With DFT (r2SCAN), we obtain for Cu2WO5 (space group C2/m) (at 300 K) a cubic anharmonic force as a percentage of the harmonic force at classical thermal displacements of 16, a percentage contribution of four-phonon processes to the scattering of heat-carrying phonons of 29 and a percentage contribution of tunneling to thermal conductivity of 28. With r²SCAN+rVV10, we obtain for BiTeCl (space group P63mc) (temp. 600 K) a cubic anharmonic force as a percentage of the harmonic force at classical thermal displacements of 28, a percentage contribution of four-phonon processes to the scattering of heat-carrying phonons of 21 and a percentage contribution of tunneling to thermal conductivity of 8. Calculations on CaP2S6 (space group C2/c) (temp. 300 K) with DFT (r2SCAN) yield a cubic anharmonic force as a percentage of the harmonic force at classical thermal displacements of 17, a percentage contribution of four-phonon processes to the scattering of heat-carrying phonons of 15 and a percentage contribution of tunneling to thermal conductivity of 20. Calculations on MnAl2AsO8 (space group Cmmm) (temp. 600 K) with r²SCAN+U yield a cubic anharmonic force as a percentage of the harmonic force at classical thermal displacements of 19, a percentage contribution of four-phonon processes to the scattering of heat-carrying phonons of 6 and a percentage contribution of tunneling to thermal conductivity of 5. Calculations on SmTiO3 (space group Pnma) (temp. 600 K) with r²SCAN+U yield a cubic anharmonic force as a percentage of the harmonic force at classical thermal displacements of 20, a percentage contribution of four-phonon processes to the scattering of heat-carrying phonons of 8 and a percentage contribution of tunneling to thermal conductivity of 21. With DFT (r2SCAN), we obtain for Ca2MnGaS5 (space group Cmc21) (temp. 300 K) a cubic anharmonic force as a percentage of the harmonic force at classical thermal displacements of 19, a percentage contribution of four-phonon processes to the scattering of heat-carrying phonons of 7 and a percentage contribution of tunneling to thermal conductivity of 10. With r²SCAN+rVV10, we obtain for ZnMnAl4Se8 (space group P-4) (temp. 300 K) a cubic anharmonic force as a percentage of the harmonic force at classical thermal displacements of 17, a percentage contribution of four-phonon processes to the scattering of heat-carrying phonons of 7 and a percentage contribution of tunneling to thermal conductivity of 1. With DFT (r2SCAN), we obtain for L12 ScAl3 (space group Pm-3m) (temp. 300 K) a cubic anharmonic force as a percentage of the harmonic force at classical thermal displacements of 13, a percentage contribution of four-phonon processes to the scattering of heat-carrying phonons of 23 and a percentage contribution of tunneling to thermal conductivity of 0.00. With DFT (r2SCAN), we obtain for Mg4B6O12Se (space group I-43m) (at 300 K) a cubic anharmonic force as a percentage of the harmonic force at classical thermal displacements of 12, a percentage contribution of four-phonon processes to the scattering of heat-carrying phonons of 4 and a percentage contribution of tunneling to thermal conductivity of 4. With DFT (r2SCAN), we obtain for Al2CS (space group I-42d) (temp. 300 K) a cubic anharmonic force as a percentage of the harmonic force at classical thermal displacements of 14, a percentage contribution of four-phonon processes to the scattering of heat-carrying phonons of 5 and a percentage contribution of tunneling to thermal conductivity of 0.00. With r²SCAN+rVV10, we obtain for wurtzite ZnTe (temp. 300 K) a cubic anharmonic force as a percentage of the harmonic force at classical thermal displacements of 22, a percentage contribution of four-phonon processes to the scattering of heat-carrying phonons of 22 and a percentage contribution of tunneling to thermal conductivity of 0.00. With r²SCAN+rVV10, we obtain for AlCl3 (space group C2/m) (at 600 K) a cubic anharmonic force as a percentage of the harmonic force at classical thermal displacements of 21, a percentage contribution of four-phonon processes to the scattering of heat-carrying phonons of 12 and a percentage contribution of tunneling to thermal conductivity of 9. With r²SCAN+U, we obtain for Mg14CoVO16 (space group Pmmm) (temp. 600 K) a cubic anharmonic force as a percentage of the harmonic force at classical thermal displacements of 18 and a percentage contribution of four-phonon processes to the scattering of heat-carrying phonons of 9. With DFT (r2SCAN), we obtain for CaIn2O4 (space group Fd-3m) (temp. 300 K) a cubic anharmonic force as a percentage of the harmonic force at classical thermal displacements of 17, a percentage contribution of four-phonon processes to the scattering of heat-carrying phonons of 4 and a percentage contribution of tunneling to thermal conductivity of 4. With DFT (r2SCAN), we obtain for Gd3WO6Cl3 (space group P63/m) (at 300 K) a cubic anharmonic force as a percentage of the harmonic force at classical thermal displacements of 14, a percentage contribution of four-phonon processes to the scattering of heat-carrying phonons of 8 and a percentage contribution of tunneling to thermal conductivity of 17. With r²SCAN+rVV10, we obtain for WSe2 (space group P-6m2) (temp. 600 K) a cubic anharmonic force as a percentage of the harmonic force at classical thermal displacements of 18, a percentage contribution of four-phonon processes to the scattering of heat-carrying phonons of 5 and a percentage contribution of tunneling to thermal conductivity of 0.00. With DFT (r2SCAN), we obtain for Na4Ga3Ge3O12Cl (space group P-43n) (at 300 K) a cubic anharmonic force as a percentage of the harmonic force at classical thermal displacements of 17, a percentage contribution of four-phonon processes to the scattering of heat-carrying phonons of 11 and a percentage contribution of tunneling to thermal conductivity of 11. With DFT (r2SCAN), we obtain for Ca5SnS6 (space group C2/m) (temp. 600 K) a cubic anharmonic force as a percentage of the harmonic force at classical thermal displacements of 26 and a percentage contribution of four-phonon processes to the scattering of heat-carrying phonons of 23. Calculations on CaAlGeF (space group P4/nmm) (at 300 K) with DFT (r2SCAN) yield a cubic anharmonic force as a percentage of the harmonic force at classical thermal displacements of 20, a percentage contribution of four-phonon processes to the scattering of heat-carrying phonons of 10 and a percentage contribution of tunneling to thermal conductivity of 4. Calculations on CuP4Se4I (space group Cmce) (temp. 300 K) with r²SCAN+rVV10 yield a cubic anharmonic force as a percentage of the harmonic force at classical thermal displacements of 16, a percentage contribution of four-phonon processes to the scattering of heat-carrying phonons of 14 and a percentage contribution of tunneling to thermal conductivity of 14. Calculations on monoclinic BiCrO3 (temp. 300 K) with r²SCAN+U yield a cubic anharmonic force as a percentage of the harmonic force at classical thermal displacements of 14, a percentage contribution of four-phonon processes to the scattering of heat-carrying phonons of 11 and a percentage contribution of tunneling to thermal conductivity of 13. Calculations on LiBa2GaS4 (space group P21/m) (temp. 300 K) with r²SCAN+rVV10 yield a cubic anharmonic force as a percentage of the harmonic force at classical thermal displacements of 21, a percentage contribution of four-phonon processes to the scattering of heat-carrying phonons of 28 and a percentage contribution of tunneling to thermal conductivity of 18. Calculations on Ba2Ca2BiAsO (space group I4mm) (temp. 600 K) with r²SCAN+rVV10 yield a cubic anharmonic force as a percentage of the harmonic force at classical thermal displacements of 23, a percentage contribution of four-phonon processes to the scattering of heat-carrying phonons of 18 and a percentage contribution of tunneling to thermal conductivity of 11. With DFT (r2SCAN), we obtain for RbYbO2 (space group R-3m) (at 300 K) a cubic anharmonic force as a percentage of the harmonic force at classical thermal displacements of 18, a percentage contribution of four-phonon processes to the scattering of heat-carrying phonons of 15 and a percentage contribution of tunneling to thermal conductivity of 1. Calculations on Dy3CuSiS7 (space group P63) (at 600 K) with DFT (r2SCAN) yield a cubic anharmonic force as a percentage of the harmonic force at classical thermal displacements of 23, a percentage contribution of four-phonon processes to the scattering of heat-carrying phonons of 12 and a percentage contribution of tunneling to thermal conductivity of 22. With DFT (r2SCAN), we obtain for Nd2MgSnO6 (space group P21/c) (at 600 K) a cubic anharmonic force as a percentage of the harmonic force at classical thermal displacements of 21, a percentage contribution of four-phonon processes to the scattering of heat-carrying phonons of 11 and a percentage contribution of tunneling to thermal conductivity of 20. Calculations on ZnTiN2 (space group I-42d) (temp. 300 K) with DFT (r2SCAN) yield a cubic anharmonic force as a percentage of the harmonic force at classical thermal displacements of 16, a percentage contribution of four-phonon processes to the scattering of heat-carrying phonons of 4 and a percentage contribution of tunneling to thermal conductivity of 1. With r²SCAN+U, we obtain for ZnMnFe4O8 (space group F-43m) (at 300 K) a cubic anharmonic force as a percentage of the harmonic force at classical thermal displacements of 17, a percentage contribution of four-phonon processes to the scattering of heat-carrying phonons of 4 and a percentage contribution of tunneling to thermal conductivity of 3. Calculations on CaZnO2 (space group Pnma) (at 300 K) with DFT (r2SCAN) yield a cubic anharmonic force as a percentage of the harmonic force at classical thermal displacements of 19, a percentage contribution of four-phonon processes to the scattering of heat-carrying phonons of 17 and a percentage contribution of tunneling to thermal conductivity of 15. Calculations on YSi3N5 (space group P212121) (temp. 600 K) with DFT (r2SCAN) yield a cubic anharmonic force as a percentage of the harmonic force at classical thermal displacements of 16, a percentage contribution of four-phonon processes to the scattering of heat-carrying phonons of 18 and a percentage contribution of tunneling to thermal conductivity of 36. With DFT (r2SCAN), we obtain for hexagonal InGaO3 (temp. 600 K) a cubic anharmonic force as a percentage of the harmonic force at classical thermal displacements of 23, a percentage contribution of four-phonon processes to the scattering of heat-carrying phonons of 7 and a percentage contribution of tunneling to thermal conductivity of 5. With DFT (r2SCAN), we obtain for Cu2HgGeTeS3 (space group Cm) (temp. 300 K) a cubic anharmonic force as a percentage of the harmonic force at classical thermal displacements of 23, a percentage contribution of four-phonon processes to the scattering of heat-carrying phonons of 30 and a percentage contribution of tunneling to thermal conductivity of 8.